Computed values

- aqueous [Bi(C₆H₅O₇)(H₂O)₄] complex, distorted capped trigonal prismatic, singlet, ligand bound by 1 alcohol O and 2 carboxyl O, protonated at carboxyl O; ligand, in any protonation state: citrate: B3LYP-D4/C-PCM with no outer waters bond length from Bi to the ligand's alcohol O 2.181 Å, d(Bi–O_carboxyl) 2.321 Å, d_min(Bi–OH2) 2.614 Å, largest Bi–O_w bond distance 2.695 Å